Simulation summary

DFT-PBE run on Se5Te [C2], at 1.5 GPa finished: lowest optical phonon frequency at Γ (imaginary shown as negative) = 49.03 cm-1
DFT-r2SCAN run on intermetallic Co9Pd5 [P3m1] finished: N(E) within ~0.4 eV of E_F = 0.764 states/eV per atom, near-E_F spin polarization = -63.51 %, highest spin magnetic moment among all atomic sites = 2.106 μ_B
DFT (LDA) run on intermetallic NbNi4 [I4/m] finished: calculated energy gap = 0.00 eV
optB88-vdW run on zirconium niobium nitride (ZrNb2N3) [I4/mmm] (remark: doubtful: it includes the strain energy of another functional's geometry) finished: formation enthalpy = -1.45 eV atom⁻¹
PBEsol+U run on lead hafnium titanium oxide (Pb2HfTiO6) [P4mm], -1.5% biaxial strain in the (100) plane finished: V/N = 13.1 Å3/atom
PET-MAD-S 1.6 (machine-learned potential) run on WS3 (tungsten trisulphide) [P4/nmm] (remark: doubtful: it includes the strain energy of another functional's geometry) finished: formation enthalpy = -0.14 eV atom⁻¹
DFT-PBEsol run on MgN4Si2Zn [Pc], +1.2% uniaxial strain along [010] finished: calculated energy gap = 3.44 eV
DFT-PBE run on AgOSY [Pmm2] finished: formation enthalpy = -1.63 eV atom⁻¹
DFT-PBE run on Cu3NbSSe3 [R3m], +1% biaxial strain in the (11-20) plane finished: harmonic mean of the directional hole effective masses = 0.655 m₀, energy difference ΔE with respect to the unstrained lattice = 0.871 meV atom⁻¹, half-trace of the in-plane stress tensor (compression negative) = 0.696 GPa
MACE-MPA-0 (machine-learned potential) run on indium gallium aluminum nitride (InGa3Al2N6) [Cm], -1% uniaxial strain along [100] finished: V/N = 11.9 Å3/atom
WC run on A-lanthana, +1.5% biaxial strain in the (10-10) plane finished: calculated smallest valence-to-conduction band gap at the same k-point = 3.863 eV [experiment: La2O3 (C-form, Ia-3): optical gap = 5.6 eV (film, onset of strong absorption, UV absorption edge)]
DFT-PBE run on CaZrPd2Pb [Cmmm], at 3 GPa finished: N(E) within ~0.2 eV of E_F = 0.507 states/eV per atom
DFT-PBEsol run on AlAsPbSe [P4/mmm] finished: formation enthalpy = -0.19 eV atom⁻¹
DFT-PBE run on hafnium titanium niobium nitride (Hf2TiNbN4) [Pmn21] finished: N(E) within ~0.4 eV of E_F = 0.363 states/eV per atom
DFT-PBE run on CLi4SrTe [R3m], at 6 GPa finished: change in cell volume = -13.23 %
DFT-PBEsol run on intermetallic FeMo2 [P-3m1], P-3m1 order with 50% unlike pairs finished: cell length a = 4.349 Å, lattice parameter c = 2.577 Å, mass per unit volume = 9.748 g/cm^3, average nearest-neighbor distance ⟨d_NN⟩ = 2.577 Å
DFT-PBEsol run on ZnSnN2 [P-4m2] (remark: doubtful: it includes the strain energy of another functional's geometry) finished: relative energy E_rel (reference: R3m ordering) = -100.9 meV atom⁻¹
HSE06@PBE run on SrMgF4 (strontium magnesium fluoride) [R-3m] finished: calculated energy gap = 8.09 eV
DFT-PBEsol run on cadmium tin telluride (CdSnTe3) [R3m] finished: N(E) within ~0.2 eV of E_F = 0.580 states/eV per atom
DFT-r2SCAN run on NaAsNBr [R3m] finished: electron effective mass m* = 0.52 m₀
vdW-DF-cx run on scandium vanadium chloride (ScVCl6) [P-31m] finished: N(E) within ~0.2 eV of E_F = 0.740 states/eV per atom, near-E_F spin polarization = 100 %, highest spin magnetic moment among all atomic sites = 1.772 μ_B
DFT-PBEsol run on grattarolaite (Fe3O7P) [R3m], -1.5% biaxial strain in the (0001) plane (remark: not the ground state; without LO-TO splitting) finished: highest Γ-point phonon frequency = 1026 cm-1
PBE+D3(BJ) run on hafnium zirconium tantalum sulfide (HfZrTa2S8) [P2/m] finished: formation enthalpy = -1.39 eV atom⁻¹
MACE-MPA-0 (machine-learned potential) run on GeNi3PtSi3 [Pm], +2% uniaxial strain along [100], other dimensions held finished: energy difference ΔE with respect to the unstrained lattice = 3.963 meV atom⁻¹, σ (uniaxial, tension positive) = 4.634 GPa